Calculated properties

Within HISS+SOC, Sr3Bi2O8 [R-3m] is found to have a calculated electronic band gap of 3.9 eV. Within HSE06+D3, CCl4 [I-42m, No. 121] is found to have a calculated electronic band gap of 6.2 eV. Within B3PW91, In5AlAs2Sb4 [P3m1] (-2% biaxial strain in the (0001) plane) is found to have a calculated electronic band gap of 0.4 eV. Within mTASK, SnPb2Br6 [R-3m, No. 166] (pressure: 1 GPa) is found to have a calculated electronic band gap of 3.5 eV. ScNb2Mn3 [P4/mmm] (at 4 GPa) was studied in PBEsol+DMFT, where its calculated electronic band gap equals 0.0 eV. Ga5PSb4 [R3m, No. 160] was studied in HSE, where its calculated electronic band gap equals 0.0 eV. BiSb3SeTe5 [R3m] was studied in optB88-vdW, where its calculated electronic band gap equals 0.1 eV. CaBa3S4 [P4/mmm, No. 123] (at the lattice parameters of Ba3CaSe4) was studied in HSE, where its calculated electronic band gap equals 3.2 eV. Within GGA-PBEsol, SnSr2O2SeS [Cm, No. 8] ((100) in-plane biaxial strain of -1%) is found to have a calculated electronic band gap of 2.0 eV. Within r2SCAN+SOC, Al3Ag4 [Immm, No. 71] is found to have a calculated electronic band gap of 0.0 eV. Within HSE, MgNaAsO4 [I-4, No. 82] is found to have a calculated electronic band gap of 5.8 eV. LaN [P63/mmc] was studied in HSE, where its calculated electronic band gap equals 1.3 eV. Within HSE, Cd3Te2Se [Cm, No. 8] is found to have a calculated electronic band gap of 1.3 eV. Al5InN4P2 [R3, No. 146] was studied in rev-vdW-DF2, where its calculated electronic band gap equals 1.3 eV. Experimentally, Sr2Sb2O7 (Imma) has a band gap of 3.86 eV. Within HLE17, Sr2Sb2O7 [Imma] is found to have a calculated electronic band gap of 1.9 eV. MnRhBi [F-43m] was studied in HSE03, where its calculated electronic band gap equals 0.0 eV. KRbH2F4 [I422] was studied in HSE, where its calculated electronic band gap equals 9.0 eV. Zr4AgGa [I422] (-0.8% uniaxial strain along [100]) was studied in LDA, where its calculated electronic band gap equals 0.0 eV. Within DD-RSH-CAM, Al5GaN6 [P3m1, No. 156] (-3% strain along the [0001] axis, no transverse cell relaxation) is found to have a calculated electronic band gap of 5.1 eV. Within HSE, Na2KAs [R3m, No. 160] is found to have a calculated electronic band gap of 0.4 eV. Sr4SbBiO [I4mm, No. 107] was studied in HSE, where its calculated electronic band gap equals 1.6 eV. TiZrN2 [P-6m2, No. 187] was studied in GGA-PBEsol, where its calculated electronic band gap equals 0.0 eV. Within r²SCAN, Pt3PdNb2Ti6 [I4mm, No. 107] is found to have a calculated electronic band gap of 0.0 eV. Sn2MgS3 [I4/mmm, No. 139] was studied in HSE, where its calculated electronic band gap equals 0.9 eV.